trigonal Al$_3$CoRu$_2$ (P$\bar{3}$m1) by AM05 → calculated bandgap energy 0.00 eV
MgNb2Ni3 (P4/mmm), -0.8% biaxial strain in the (001) plane by HSE06 → calculated bandgap energy 0.00 eV
tetragonal Cu$_3$HfS$_4$ (I$\bar{4}$2m) by HSE06 → mean atomic volume 19.7 A^3/atom
Sn2GeSi2 (R-3m), +1.6% biaxial strain in the (0001) plane by HSE06 (remark: doubtful) → calculated bandgap energy 0.28 eV